compound	space group	method	result
CuPrSb2	#129	r²SCAN	plasma frequency 4.85 eV; root-mean-square Fermi velocity 8.38 ×10⁵ m/s; ρλ 20.8 ×10⁻¹⁶ Ω m²; minimum plasma frequency 1.75 eV; Drude plasma energy (maximum over directions) 5.81 eV; electrical resistivity times electron mean free path (ρ·λ) for transport along the best axis 15.0 ×10⁻¹⁶ Ω m²
Au2BaAs2	#12	HSE	calculated electronic band gap Eg with SOC included 0.00 eV
AlY3	#59	r²SCAN	Y 4d projected DOS at the Fermi level (states/eV per Y atom) 0.98; Al 3p projected DOS at the Fermi level (states/eV per Al atom) 0.38
Ga5ZnSc2	#55	r²SCAN	Bader volume averaged over Sc sites 11.1 Å^3; Bader volume averaged over Zn sites 16.4 Å^3; Bader volume averaged over Ga sites 18.8 Å^3
Ba2Ga7Al	P-4m2	r²SCAN	unscreened Drude plasma frequency ħω_p 3.85 eV; lowest bare plasma energy over all polarisations 2.42 eV; lowest plasmon frequency 12.12 eV; solar absorptance αs (opaque) 39 %; visible transmittance T_vis at a film thickness of 10 nm 15 %; hyperbolic window width 0.00 eV
Zr2CuAg	Pmma	r²SCAN	Ag–Ag nearest-neighbor distance 2.76 angstrom; nearest-neighbour Cu–Ag distance 2.77 angstrom; nearest-neighbour Zr–Cu distance 2.86 angstrom
CuRhNi2Sc4	#166	r²SCAN	L* (CIELAB colour) 69; CIELAB a* (+ red, − green) 6; b* value 8; C* (CIELAB color) 9
C10H16Cl4N6Pd	#2	r²SCAN+rVV10 shifted to the HSE06 gap	refractive index extrapolated to infinite wavelength 1.86; high-frequency dielectric constant 3.45; index of refraction n for 589 nm light 1.93; Δn(λ → ∞) 0.329; birefringence at a wavelength of 589 nm 0.383; direct-transition absorption onset at α = 1 × 10⁴ cm⁻¹ 2.56 eV
Cr3S4-type tricobalt tetraselenide	-	HSE	average electron effective mass 0.52 m₀
Fe2Y3Si4	#12	r²SCAN	nearest-neighbour Fe–Si distance 2.31 angstrom; nearest-neighbour Y–Si distance 2.92 angstrom
Mn2TiAs4	#12	r²SCAN	As 4p orbital occupancy per atom 3.7; As 4p-band center vs. EF (occupied states) -3.16 eV
NpBa2Se2S2	#139	r²SCAN+rVV10	Ba-site Vzz -4.48 ×10²¹ V/m²; (Vxx − Vyy)/Vzz at the Ba site 0.00; absolute value of the nuclear quadrupole coupling constant of barium 25.6 MHz; highest NQR transition frequency for Ba 12.8 MHz; Se-site Vzz -5.06 ×10²¹ V/m²; (Vxx − Vyy)/Vzz at the Se site 0.01